Task: estimate the PBE result for a (010) slab of FeSb2 in Pnnm, orthorhombic (16.1 Å thick) (remark: doubtful).
Answer: density of electronic states g(E) within roughly 0.2 eV on either side of the Fermi level 0.617 states/eV per atom

Task: estimate the MACE-MPA-0+D3(BJ) (machine-learned potential) result for neutral H in an interstitial position (H_i) in Si3CO8 in C2, monoclinic (24-atom supercell, referenced to the pure elements).
Answer: formation energy E_f 0.33 eV

Q: What does revPBE give for the (10-10) surface of wurtzite GaSb in P63mc (3.8 Å film)?
A: The electron affinity (EA) is 3.39 eV.
In experiments on GaSb (cubic, F-43m), the electron affinity is 4.06 eV (300 K).

Q: What does rev-vdW-DF2 give for a two-dimensional crystal of BN in P-6m2, hexagonal (5L)?
A: The cleavage energy is 0.39 J/m².

Task: estimate the PBEsol result for zincblende ZnSe.
Answer: calculated maximum bandgap in the neighbourhood of the Fermi energy 1.235 eV and calculated electronic gap between occupied and empty levels 1.235 eV
Measurements on it find a band gap of 2.7 eV (zincblende, 298 K).

Q: What does PBEsol give for Nb substituting for Ta (next to 3 C) in Ta4CN in P-3m1 (1 in 16)?
A: The energy of substitution is 0.10 eV.

Task: estimate the PBEsol result for a neutral Li interstitial in FeAl2O4 in Fd-3m (28-atom cell) (remark: doubtful).
Answer: density of electronic states g(E) within roughly 0.4 eV on either side of the Fermi level 0.391 states/eV per atom

Q: What does PBE give for neutral Li in an interstitial position (Li_i) in Bi2Te3 in R-3m, rhombohedral (+1% biaxial (0001) strain, 35-atom supercell, Bi-rich conditions) (remark: doubtful: it includes the strain energy of another functional's geometry)?
A: The formation energy E_f is -0.67 eV.